| Compound | Symmetry | System | Method | Remark | Result |
|---|---|---|---|---|---|
| SiC (polytype 3C, space group F-43m, dopant Cd, Si-site dopant occupancy 6.25%, concentration 3.0×10²¹ cm⁻³) | - | neutral dopants on a regular lattice, r2SCAN cell of the dopant-free crystal, SOC off | LAK on r²SCAN geometries | not checked against measurements; its carriers are neither clearly free nor bound; the valence band edge is ill-defined | calculated centroid of the lowest minority-spin in-gap impurity band above the VBM 0.41 eV; calculated low-energy edge of the first minority-channel impurity band in the forbidden gap, referenced to the valence band edge 0.24 eV; calculated E_top − E_VBM of the lowest minority-spin in-gap impurity band 0.96 eV; filling of the lowest minority-spin dopant-induced band in the energy gap 90 %; percentage of the lowest minority-spin impurity band in the gap residing on Cd 22 %; percentage of the lowest-energy minority-spin dopant-induced gap band residing on atoms next to cadmium 44 % |
| ABC-type thermal ALD of Ni2Si (A = Ni(PF3)4, B = SiHCl3, C = H2) on the Ni-terminated δ-Ni2Si(100) surface in the b < a < c cell setting | - | doses: 10 Pa for 2 s then 100 Pa for 10 s then 100 Pa for 10 s, with 5 s purges | a mean-field microkinetic model on r²SCAN+rVV10//rev-vdW-DF2 (worse than guessing on published processes) | this model missed its lab check; growth from the precursor alone may be false; unlimited, CVD-like growth from an endless supply of gas, off the film's composition, with solid Ni12P5 favoured | net Ni deposition per ALD cycle at 100 °C 1.1 atoms/nm²; net Si deposition per ALD cycle at 100 °C 0.11 atoms/nm² |
| CH3CNCH3 on the Ni/Si-terminated NiSi(010) surface (b < a < c setting) | - | - | rev-vdW-DF2 | - | adsorbate net charge from Bader charge analysis -0.93 e; ΔΦ upon adsorption (1 adsorbate per 1.16 nm²) -0.97 eV; highest unscaled harmonic adsorbate frequency ω_max 3025 cm^-1 |
| Si(100)-2×1 surface with one NH2 and one H per dimer and all NH2 groups aligned on one side of the row | - | reaction N-H* + Ti(NMe2)4 → N-Ti(NMe2)3* + HNMe2 (first ligand exchange), periodic cell with a 1.18 nm² cross section | r²SCAN+rVV10 | - | d_Ti–N (newly formed bond, final state) 1.96 angstrom |
| rutile GeO2 | No. 136 | mercury-on-germanium substitution (Hg_{Ge}), N↑ − N↓ equivalent to 2 μB at q = 0 and 1 μB at q = -1 | r²SCAN + one-dimensional multiphonon theory with HSE06 coupling | from an extrapolated curve; such values missed their lab check badly, and real capture can be far faster | direct non-radiative multiphonon capture cross-section for electrons at 300 K, defect initially in charge state 0 7.7e-19 cm² |
| monoclinic (P21/c) ZrO2 with V on 3.12% of the cation sites and N on 1.56% of the anion sites | - | stress-free, one quasi-random Zr31VO63N cell | r²SCAN+rVV10 | not checked against measurements | shortest edge length of the pseudo-cubic unit cell 5.124 angstrom; intermediate pseudocubic lattice parameter 5.218 angstrom; longest edge of the pseudocubic cell 5.290 angstrom |
| BN | No. 216 | silicon-magnesium pair (Si_{B}–Mg_{B}), charge +1, spin 1/2, about Cs symmetry, nucleus: B with 4 N at 1.55 to 1.57 Å, 2.7 Å from the atom with the most spin | HSE06 | - | ¹¹B quadrupolar coupling constant CQ -0.21 MHz; asymmetry parameter η 0.46; site spin magnetisation (Voronoi-cell integration) -0.004 electrons; s-orbital spin population in the atom's PAW sphere -0.001 electrons; local p-channel spin population (PAW-sphere projection) -0.003 electrons |
| bimolecular gas-phase exchange Rh(CH3)F5 + Al(CH3)3 → Rh(CH3)2F4 + Al(CH3)2F | - | - | PW6B95-D3(BJ)//ωB97X-D3(BJ) | not checked against measurements; a species has a lower, rearranged form; a species is a high-lying quartet, not what would really form | enthalpy of reaction at 298 K -381.6 kJ/mol |
| diamond (C) | - | substitutional oxygen (O_{C}), N↑ − N↓ equivalent to 1 μB at q = -1 and 0 μB at q = -2 | HISS | - | mass-weighted displacement ΔQ between charge states -1 and -2 0.67 amu^½ Å; largest atomic displacement between the -1 and -2 charge states 0.15 angstrom |
| gas-phase reaction Mo(MeCp)(CO)2(NO) + SiH(OSiH3)3 → MoH(CO)2(NO) + Si(OSiH3)3(cyclo[C(CH3)CHCHCHCH]) | - | second reactant: a molecular model of a hydride; surface modeled: silica | transition-state theory with Eckart tunneling on PBE0-D3(BJ)//ωB97X-D3(BJ) | not checked against measurements | log10(k∞/cm³ molecule⁻¹ s⁻¹) at 100 °C -49.5; log10(k∞/cm³ molecule⁻¹ s⁻¹) at 200 °C -41.6; log10(k∞/cm³ molecule⁻¹ s⁻¹) at 300 °C -37.2; log10(k∞/cm³ molecule⁻¹ s⁻¹) at 400 °C -34.2 |
| Nb4N3 | No. 139 | F at a vacancy trap on the N sublattice, lowest-energy N site, F coordinated to 6 Nb | RPBE on rescaled r²SCAN geometries | not checked against measurements; the lowest interstitial has a host atom off its site, which may take a high barrier to reach | binding energy Eb between the vacancy and the F interstitial (zero-point vibrations omitted, positive if binding is favourable) 0.85 eV; trapping energy of interstitial fluorine at the vacancy (positive if trapping is favourable, including r2SCAN zero-point energy) 0.85 eV |
| gaseous SiMe2F(NHSiMe3) | - | name: fluorodimethyl(trimethylsilylamino)silane | G0W0@ωB97X-D3(BJ)//ωB97X-D3(BJ) | - | binding energy of occupied level 1, counted from the highest, with levels of like energy grouped 9.7 eV; binding energy of occupied level 2, counted from the highest, with levels of like energy grouped 10.9 eV; binding energy of occupied level 3, counted from the highest, with levels of like energy grouped 11.1 eV; binding energy of occupied level 4, counted from the highest, with levels of like energy grouped 11.4 eV; binding energy of occupied level 5, counted from the highest, with levels of like energy grouped 12.0 eV; binding energy of occupied level 6, counted from the highest, with levels of like energy grouped 13.3 eV |